We ran HSE06 on r2SCAN geometries on a Zn atom (bonded to 5 O at 1.93 to 2.45 Å) in amorphous InGaZnO4 of low density (5.53 g/cm³) (defect-free, quenched sample 5) (remark: such values missed their lab check; a learned potential made the glass) and found that its QCC C_Q for Zn-67 is -33.4 MHz.

We ran LAK on r2SCAN geometries on a Zn atom (bonded to 4 O; 2.44 Å from the defect) at interstitial H (charge +1; as a hydroxyl; nearest metals Ga at 2.3 Å, Zn at 2.4 Å, Ga at 3.3 Å, Zn at 3.3 Å and Zn at 3.4 Å) in amorphous phase of In-Ga-Zn-O with 1:3:2 cation stoichiometry (remark: such values missed their lab check; a learned potential made the glass) and found that its QCC C_Q for Zn-67 is 27.2 MHz.

When a Zn atom (bonded to 3 O; to 5 O without the defect; 2.44 Å from the defect) at interstitial H (charge -1; as a hydroxyl; nearest metals Zn at 2.3 Å, Zn at 2.4 Å, Zn at 2.5 Å, Zn at 2.7 Å and Zn at 2.9 Å) in non-crystalline In-Zn oxide of metal composition In:Zn = 1:3 is calculated with DFT-r2SCAN (remark: such values missed their lab check; a learned potential made the glass; it may ionize in a larger cell; metals trap two of the electrons, and in HSE06 such forms are almost never as stable as charge +1; includes a lasting rearrangement of the glass), the QCC C_Q for Zn-67 is 22.3 MHz and the EFG asymmetry parameter η is 0.51.

We ran DFT-r2SCAN on a Zn atom (bonded to 4 O at 1.88 to 2.04 Å) in amorphous phase of In-Ga-Zn-O with 1:1:2 cation stoichiometry (defect-free, quenched sample 3) (remark: such values missed their lab check; a learned potential made the glass) and found that its QCC C_Q for Zn-67 is 22.7 MHz and its EFG asymmetry parameter η is 0.81.